DFT results

formula, space group, method, spectral position of the reflectivity minimum [nm], R at the reflectance dip [%]
SrRuAgP, P4/nmm, r²SCAN, 390, 33
Cr2GeC MAX phase, P63/mmc, r²SCAN, 410, 43
ErIrSn, P-62m, r²SCAN, 630, 40
ScZrIrAg, F-43m, r²SCAN, 440, 31
HfBeB, P-6m2, r²SCAN, 420, 19
Y4Rh2In5, P2/m, r²SCAN, 440, 45
Mg2BiSe, R-3m, r²SCAN, 400, 24
MgZr2In3, Cmmm, r²SCAN, 620, 48
Mg4TiTa3N8, R-3m, r²SCAN, 610, 7
CaNi6P4, P-6m2, r²SCAN, 400, 36
LaRuP, P2_13, r²SCAN, 490, 48
ScZr2Ni3, P4/mmm, r²SCAN, 480, 40
CuMnSe2, P-4m2, r²SCAN, 680, 3
Heusler Pd2TiSn, Fm-3m, r²SCAN, 390, 41
ScPdCuSn, F-43m, r²SCAN, 480, 35
Zn5GaAl6, C2/m, r²SCAN, 660, 78
LaScCu3, Cmcm, r²SCAN, 450, 39
Ce4AmN5, I4/mmm, r²SCAN, 690, 23
LaMg3Ag4, R-3m, r²SCAN, 480, 63
La2ZrIr4Ge3, P-4m2, r²SCAN, 660, 41
Y2NbPt4Ge3, P-4m2, r²SCAN, 700, 43
TbPdTl, P-62m, r²SCAN, 450, 45
Ba4Mg3Au, P4/mmm, r²SCAN, 720, 41
Cu6Zn5, Immm, r²SCAN, 440, 53
BaLaAuSi3, Fmmm, r²SCAN, 660, 42
Cu6ScO8, Fm-3m, r²SCAN, 650, 18
Sc6Zn23Si, Fm-3m, r²SCAN, 510, 51
Sc4SeS3, P6_3/mmc, r²SCAN, 390, 10
Ta4Cu3, P6/mmm, r²SCAN, 560, 53
Ti2NbSe6, C2/m, r2SCAN+rVV10, 490, 21
SnBi, P4/nmm, r2SCAN+rVV10, 540, 62
Tb2Mg3Ni2, Cmmm, r²SCAN, 390, 56